Simulation summary

Q: What does PBE give for CaGa in Cmcm, #63 (on the lattice of CaSi)?
A: The ⟨d_NN⟩ is 2.781 Å and the mean distance between the gallium site and the 2 closest atoms is 2.499 Å.

Task: estimate the r2SCAN result for wurtzite GaAs in P63mc, #186 (+6.75% shear strain between [11-20] and [1-100]).
Answer: ⟨d_NN⟩ 2.429 Å, shortest As–X distance (X in the first shell) 2.429 Å and longest As–neighbour distance in the first coordination sphere 2.480 Å

Q: What does PBEsol give for Ba2FeNbO6 in P4/mmm, #123 (+3% uniaxial strain along [100], other dimensions held) (remark: not the ground state)?
A: The ⟨d_NN⟩ is 2.143 Å, the shortest Nb–X distance (X in the first shell) is 1.957 Å and the longest Nb–neighbour distance in the first coordination sphere is 2.053 Å.

Q: What does PBE give for YSc2GaN4 in P4/mmm, #123 (on the lattice of YSc2InN4)?
A: The ⟨d_NN⟩ is 2.184 Å and the mean distance between the gallium site and the 6 closest atoms is 2.275 Å.

Q: What does PBEsol give for InGaPAs in R3m, #160 (+1% biaxial strain in the (0001) plane, other dimensions held)?
A: The ⟨d_NN⟩ is 2.482 Å, the shortest In–X distance (X in the first shell) is 2.553 Å and the longest In–neighbour distance in the first coordination sphere is 2.579 Å.

Task: estimate the PBE+D3(BJ) result for TiReS4 in P-3m1, #164 (on the lattice of WReS4).
Answer: ⟨d_NN⟩ 2.390 Å and mean distance between the titanium site and the 6 closest atoms 2.388 Å

Task: estimate the PBEsol result for Ga2AlSb3 in Imm2, #44 (-3% uniaxial strain along [100], other dimensions held).
Answer: ⟨d_NN⟩ 2.620 Å, shortest Al–X distance (X in the first shell) 2.631 Å and longest Al–neighbour distance in the first coordination sphere 2.655 Å

Q: What does PBEsol give for Zr2GaBi in Amm2 (+1.5% shear strain between [001] and [010])?
A: The ⟨d_NN⟩ is 2.748 Å, the shortest Ga–X distance (X in the first shell) is 2.639 Å and the longest Ga–neighbour distance in the first coordination sphere is 2.860 Å.

Task: estimate the PBEsol result for VRuSi in F-43m, #216 (on the lattice of VNiSi).
Answer: ⟨d_NN⟩ 2.352 Å and mean distance between the ruthenium site and the 8 closest atoms 2.352 Å

Q: What does PBEsol give for MnZrO3 in R-3 (+1.6% uniaxial strain along [1-100], other dimensions held)?
A: The ⟨d_NN⟩ is 2.060 Å, the shortest Zr–X distance (X in the first shell) is 2.043 Å and the longest Zr–neighbour distance in the first coordination sphere is 2.194 Å.

Task: estimate the PBEsol result for monoclinic BaBiO3 in C2/m, #12 (+2.25% shear strain between [010] and [001]).
Answer: ⟨d_NN⟩ 2.268 Å, shortest Bi–X distance (X in the first shell) 2.133 Å and longest Bi–neighbour distance in the first coordination sphere 2.290 Å

Q: What does r2SCAN give for GeSi7 in Pm, #6 (on the lattice of PbSi7)?
A: The ⟨d_NN⟩ is 2.417 Å and the mean distance between the germanium site and the 4 closest atoms is 2.456 Å.

Task: estimate the r2SCAN result for InAlAsSb in Pm, #6 (on the lattice of InGaAsSb).
Answer: ⟨d_NN⟩ 2.580 Å and mean distance between the aluminum site and the 4 closest atoms 2.590 Å

Task: estimate the PBEsol result for rock-salt BaS in Fm-3m (+2% uniaxial strain along [001], other dimensions held).
Answer: ⟨d_NN⟩ 3.171 Å, shortest S–X distance (X in the first shell) 3.171 Å and longest S–neighbour distance in the first coordination sphere 3.235 Å

Task: estimate the PBE result for La2ScInO6 in P21/c, #14 (+3.38% shear strain between [010] and [001]).
Answer: ⟨d_NN⟩ 2.188 Å, shortest La–X distance (X in the first shell) 2.377 Å and longest La–neighbour distance in the first coordination sphere 3.056 Å

Q: What does r2SCAN give for Bi3AsSeTe5 in Cm (on the lattice of Bi3SbSeTe5)?
A: The ⟨d_NN⟩ is 2.944 Å and the mean distance between the arsenic site and the 6 closest atoms is 3.022 Å.

Task: estimate the PBEsol result for Ti5Pt5Ge3Si2 in R3m, #160 (+2.4% biaxial strain in the (0001) plane, other dimensions held).
Answer: ⟨d_NN⟩ 2.555 Å, shortest Ti–X distance (X in the first shell) 2.522 Å and longest Ti–neighbour distance in the first coordination sphere 2.613 Å

Q: What does PBEsol give for RuCo6Ni in Pm, #6 (-2.25% uniaxial strain along [001], other dimensions held)?
A: The ⟨d_NN⟩ is 2.410 Å, the shortest Co–X distance (X in the first shell) is 2.386 Å and the longest Co–neighbour distance in the first coordination sphere is 2.527 Å.

Q: What does PBEsol give for Ba3SrTe4 in Pm-3m (+2% uniaxial strain along [110], other dimensions held)?
A: The ⟨d_NN⟩ is 3.434 Å, the shortest Ba–X distance (X in the first shell) is 3.434 Å and the longest Ba–neighbour distance in the first coordination sphere is 3.469 Å.

Task: estimate the PBE result for Cd2ZnS2Se in P3m1, #156 (+3.6% uniaxial strain along [11-20], other dimensions held).
Answer: ⟨d_NN⟩ 2.501 Å, shortest Zn–X distance (X in the first shell) 2.366 Å and longest Zn–neighbour distance in the first coordination sphere 2.572 Å

Q: What does r2SCAN give for an atomically thin sheet of Ge2BiSb3Te8 (+1.5% biaxial strain in its plane)?
A: The ⟨d_NN⟩ is 2.967 Å, the z_max − z_min of the atomic positions is 11.10 Å, the shortest Bi–X distance (X in the first shell) is 3.098 Å and the longest Bi–neighbour distance in the first coordination sphere is 3.209 Å.

Q: What does PBE give for In4S5Se in C2, #5 (+2.4% biaxial strain in the (010) plane, other dimensions held)?
A: The ⟨d_NN⟩ is 2.632 Å, the shortest Se–X distance (X in the first shell) is 2.777 Å and the longest Se–neighbour distance in the first coordination sphere is 2.811 Å.

Task: estimate the PBE result for an atomically thin sheet of BiCl3.
Answer: ⟨d_NN⟩ 2.752 Å, z_max − z_min of the atomic positions 3.134 Å, lattice parameter along the a axis 7.120 Å and mean distance between the bismuth site and the 6 closest atoms 2.752 Å

Q: What does PBE give for SrPbHf2O6 in Pmm2, #25 (remark: doubtful)?
A: The ⟨d_NN⟩ is 2.175 Å, the b-axis length is 8.335 Å and the mean distance between the hafnium site and the 6 closest atoms is 2.096 Å.

Q: What does PBEsol give for CoNiGeSi in Pm, #6 (+6.75% shear strain between [001] and [010])?
A: The ⟨d_NN⟩ is 2.277 Å, the shortest Si–X distance (X in the first shell) is 2.241 Å and the longest Si–neighbour distance in the first coordination sphere is 2.869 Å.

Task: estimate the PBE result for an atomically thin sheet of WReTe4.
Answer: ⟨d_NN⟩ 2.711 Å, z_max − z_min of the atomic positions 4.056 Å, lattice parameter along the a axis 3.412 Å, b-axis length 6.300 Å and mean distance between the rhenium site and the 6 closest atoms 2.729 Å

Task: estimate the PBE result for tetragonal PbTiO3 in P4mm, #99 (+1.5% uniaxial strain along [110], other dimensions held).
Answer: ⟨d_NN⟩ 1.993 Å, shortest O–X distance (X in the first shell) 1.738 Å and longest O–neighbour distance in the first coordination sphere 2.002 Å

Task: estimate the PBE result for ScHg2SbO6 in Fm-3m, #225 (on the lattice of ScCd2SbO6).
Answer: ⟨d_NN⟩ 2.152 Å and mean distance between the mercury site and the 12 closest atoms 2.844 Å

Q: What does PBE give for In2GaAs3 in Imm2, #44 (+2.25% shear strain between [001] and [100])?
A: The ⟨d_NN⟩ is 2.549 Å, the shortest In–X distance (X in the first shell) is 2.651 Å and the longest In–neighbour distance in the first coordination sphere is 2.677 Å.

Task: estimate the PBE result for Na2ReMoO6 in R-3, #148 (+3.6% shear strain between [1-100] and [0001]).
Answer: ⟨d_NN⟩ 2.073 Å, shortest Re–X distance (X in the first shell) 1.923 Å and longest Re–neighbour distance in the first coordination sphere 1.961 Å

Task: estimate the PBE result for Pt4GeSi in P-6m2 (on the lattice of Co4GeSi).
Answer: ⟨d_NN⟩ 2.337 Å and first-shell ⟨d⟩ at the Pt site 2.536 Å

Task: estimate the PBEsol result for Sc3Ga2N5 in C2/m, #12 (-2.25% biaxial strain in the (100) plane, other dimensions held).
Answer: ⟨d_NN⟩ 2.125 Å, shortest Sc–X distance (X in the first shell) 2.141 Å and longest Sc–neighbour distance in the first coordination sphere 2.226 Å